Calculated properties

Calculations on tetragonal Cu$_{2}$NiAl$_{3}$ (space group P4/mmm) with WC yield a N(E) within ~0.2 eV of E$_{F}$ of 0.212 states/eV per atom.

Calculations on tetragonal Mg$_{2}$Pt$_{5}$P$_{2}$ (space group P4/mmm) with DFT (PBEsol) yield a N(E) within ~0.2 eV of E$_{F}$ of 0.210 states/eV per atom, an isotropic shear modulus μ (Hill approximation) of 57.41 GPa, an isotropic Young's modulus in the Voigt–Reuss–Hill (VRH) scheme of 155.8 GPa, an elastic stiffness coefficient c$_{11}$ of 255.7 GPa, an elastic stiffness coefficient c$_{12}$ of 110.6 GPa and an elastic stiffness coefficient c$_{13}$ of 159.3 GPa.